First-principles data

## trigonal Dy5Mo(BO3)6 (0001) (P-3), on: cation
r²SCAN results
remark: with the H2O split
ΔE_ads(H2O) at a metal/metalloid cation site: -1.44 eV
adsorption energy difference (H2O minus NH3) at a metal or metalloid cation site: -0.17 eV